First-principles data

compound & space group & functional & remark & bulk over shear modulus & longitudinal sound speed [km/s] & transverse sound speed [km/s] & mean sound speed [km/s] & Debye temperature [K] & minimum lattice thermal conductivity [W/(m K)] \\
\hline
Sn2Bi2S5 & P-3m1 & r2SCAN+rVV10 & - & 1.71 & 3.52 & 2.02 & 2.24 & 227 & 0.49 \\
Li2Cu2O9S2 & P42 & r²SCAN & - & 1.58 & 4.76 & 2.79 & 3.09 & 406 & 1.1 \\
NiGeSbO6 & P-31c & r2SCAN+U & - & 1.98 & 6.66 & 3.66 & 4.08 & 554 & 1.6 \\
BaLiPO4 & P31c & r²SCAN & - & 3.37 & 5.04 & 2.33 & 2.62 & 323 & 0.93 \\
Ag3SnP7 & P21/m & r²SCAN & - & 1.93 & 4.98 & 2.76 & 3.07 & 337 & 0.79 \\
Co(BrO4)2·6H2O & P-3m1 & r2SCAN+rVV10 & - & 1.70 & 3.91 & 2.24 & 2.49 & 348 & 1.0 \\
CrBiCa2O6 & Cmc21 & r2SCAN+U & - & 2.22 & 4.85 & 2.57 & 2.88 & 351 & 0.93 \\
Zr3Nb2Ir3 & P63/mcm & r²SCAN & metallic, and in good metals electrons carry most of the heat & 2.68 & 4.99 & 2.49 & 2.79 & 315 & 0.80 \\
PtFeSc2C & P4/mmm & r²SCAN & metallic, and in good metals electrons carry most of the heat & 1.93 & 5.50 & 3.04 & 3.39 & 409 & 1.1 \\
CuZrGeP & P4/nmm & r²SCAN & metallic, and in good metals electrons carry most of the heat & 1.54 & 6.14 & 3.62 & 4.01 & 477 & 1.2 \\
Zr6Cu16Al7 & Fm-3m & r²SCAN & metallic, and in good metals electrons carry most of the heat & 1.68 & 6.06 & 3.49 & 3.87 & 474 & 1.2 \\
BaSmCuS3 & Cmcm & r²SCAN & - & 2.21 & 4.16 & 2.21 & 2.47 & 256 & 0.58 \\
OsCeSi & P4/nmm & r²SCAN & metallic, and in good metals electrons carry most of the heat & 1.82 & 3.88 & 2.19 & 2.43 & 265 & 0.61 \\
Ba2LaMnTe5 & Cmc21 & r2SCAN+rVV10 & - & 1.99 & 3.11 & 1.70 & 1.90 & 171 & 0.33 \\
Ba3Sr4(BO3)3F5 & P63mc & r²SCAN & - & 1.94 & 5.10 & 2.82 & 3.14 & 383 & 1.0 \\
CoGaGe2 & Cmcm & r²SCAN & metallic, and in good metals electrons carry most of the heat & 2.11 & 5.01 & 2.70 & 3.01 & 365 & 0.96 \\